First-principles data

crystal	functional	remark	result
NiSi2 deposited on Si(110), with Mo segregation	r2SCAN meta-GGA	-	areal energy density of the interface 0.932 J/m2
interface between Cd(0001) and BeAl2O4(100) (olivine structure)	r²SCAN+rVV10	-	vertical distance across the interface 2.07 Å
cubic ZrN(100) deposited on tetragonal BaTe2(112)	r²SCAN+rVV10 with HSE06 band edges	this method failed a lab check: a barrier's change between two metals on one substrate	n-type SBH 0.336 eV; p-type SBH 0.744 eV
L12 VRh3(110) deposited on orthorhombic Y3TaO7(100), fit 2	r²SCAN+rVV10 with HSE06 band edges	this method failed a lab check: a barrier's change between two metals on one substrate	n-type SBH 1.67 eV; p-type SBH 3.40 eV
Pm-3m Ca3PN(110) on I-42d SiO2(110), fit 2	r²SCAN+rVV10	-	shortest nearest-neighbour distance across the interface 1.64 Å
CaHf0.25Sn0.75O3/CaSnO3 heterostructure, coherently strained to (001)-oriented SrTiO3	a dielectric-dependent hybrid with spin–orbit coupling	-	valence band offset (CaHf0.25Sn0.75O3 relative to CaSnO3) 0.0986 eV; computed energy gap of CaHf0.25Sn0.75O3 5.87 eV; computed energy gap of CaSnO3 5.19 eV
Al0.3125Ga0.6875As0.8125P0.1875/AlAs heterostructure, coherently strained to (110)-oriented GaAs	HSE06 with spin–orbit coupling	-	conduction band offset (AlAs relative to Al0.3125Ga0.6875As0.8125P0.1875) -0.199 eV; valence band offset (Al0.3125Ga0.6875As0.8125P0.1875 relative to AlAs) 0.331 eV; computed energy gap of Al0.3125Ga0.6875As0.8125P0.1875 1.84 eV; computed energy gap of AlAs 1.97 eV
anti-Ruddlesden-Popper Na4OI2(001) deposited on cubic antiperovskite Sr3BiN(100)	r²SCAN+rVV10 with HSE06 band edges	-	valence band offset (Na4OI2 relative to Sr3BiN) -2.90 eV; conduction band offset (Na4OI2 relative to Sr3BiN) 0.101 eV
cubic SrO(100) deposited on tetragonal Ca3BN3(110)	r²SCAN+rVV10 with HSE06 band edges	-	valence band offset (SrO relative to Ca3BN3) -2.84 eV; conduction band offset (SrO relative to Ca3BN3) 0.640 eV
1L-LaOCl/1L-InSe	r²SCAN+rVV10	-	areal binding energy 10.5 meV/Å^2; d_interlayer 3.37 Å; interface dipole barrier -0.0659 eV
hexagonal WSe2(0001) with an α-Tl(10-10) overlayer	r²SCAN+rVV10	this method failed a lab check: work of separation	interfacial work of separation 0.401 J/m2
rhombohedral Sb2Te2Se(0001) with a bcc Cr(111) overlayer	r²SCAN+rVV10	-	shortest nearest-neighbour distance across the interface 2.70 Å; potential step due to the interface dipole -0.559 eV
orthorhombic Si2CN4(100) with a cubic BeS(110) overlayer	r²SCAN+rVV10	-	interfacial work of separation 0.910 J/m2; shortest nearest-neighbour distance across the interface 1.62 Å; potential step due to the interface dipole -0.0474 eV
InGaAs (31.25% In)/AlGaAs (12.5% Al) heterostructure, coherently strained to (001)-oriented GaAs	HSE06 with spin–orbit coupling	-	conduction band offset (Al0.125Ga0.875As relative to In0.3125Ga0.6875As) 0.362 eV; valence band offset (In0.3125Ga0.6875As relative to Al0.125Ga0.875As) 0.199 eV; computed energy gap of In0.3125Ga0.6875As 0.878 eV; computed energy gap of Al0.125Ga0.875As 1.44 eV
B1 MgO(100) with an orthorhombic Rb2PtS2(011) overlayer	r²SCAN+rVV10	-	interfacial work of separation 0.371 J/m2; shortest nearest-neighbour distance across the interface 2.98 Å; potential step due to the interface dipole -0.830 eV
I4mm BaSrTi2O6(100) [perovskite (110)] on Fd-3m La2Hf2O7(110)	r²SCAN+rVV10 with HSE06 band edges	-	valence band offset (BaSrTi2O6 relative to La2Hf2O7) 0.737 eV; conduction band offset (BaSrTi2O6 relative to La2Hf2O7) -1.86 eV